Computed values

Formula	Symmetry	Method	Result
CdInCl3	Pm-3m	HSE06	calculated Eg^dir 4.31 eV
monoclinic V3O5F	Pc, #7	r²SCAN+U+rVV10 fit to orders	magnon bandwidth from energy mapping 210 meV; Curie-Weiss temperature from energy mapping 200 K; spin-wave stiffness D from energy mapping 147 meV Å²
HfVMo	Imma	GGA-PBE	average volume per atom 17.2 Å3/atom
orthorhombic BaAu2SiS4	I222, #23	r²SCAN+rVV10	average volume per atom 24.0 Å3/atom
tetragonal Na4Fe2OsAs4 (sodium iron osmium arsenide)	I-42m, #121	r²SCAN+rVV10	calculated band gap Eg 0.00 eV
tetragonal TlHg4F5 (thallium mercury fluoride)	P4/nmm, #129	r²SCAN+rVV10	formation enthalpy -1.47 eV atom⁻¹
orthorhombic Mg2In2O5 (magnesium indium oxide)	Cmcm, #63	r²SCAN	calculated Eg^dir 2.81 eV
monoclinic Y2Te3 (yttrium telluride)	C2/m, #12	HSE06	calculated Eg^dir 0.26 eV
orthorhombic BaSrZr2O6 (barium strontium zirconium oxide)	Imm2, #44	r²SCAN	formation enthalpy -3.58 eV atom⁻¹
tetragonal CdGa2SiAs4	I-42m, #121	HSE06	calculated Eg^dir 1.26 eV
orthorhombic K-Pd-Bi compound K2PdBi2	Cmcm, #63	r²SCAN+rVV10	average volume per atom 33.3 Å3/atom
cubic Cs3YF6 (cesium yttrium fluoride)	Pm-3n, #223	r²SCAN	formation enthalpy -3.50 eV atom⁻¹